First-principles data

crystal & symmetry & case & functional & remark & result \\
\hline
SrCuSeF & P4/nmm & Cr at the Cu position & r²SCAN with HSE06 band edges & - & N$_{unpaired}$ (q = +1) 4; N$_{unpaired}$ (q = 0) 5 \\
SrBi6O4(PO4)4 & P-1 & Bi vacancy, site 2i at 0.33 0.13 0.51 & r²SCAN with HSE06 band edges & further charges may be stable & N$_{unpaired}$ (q = +2) 1; N$_{unpaired}$ (q = +1) 2; N$_{unpaired}$ (q = -3) 0.00 \\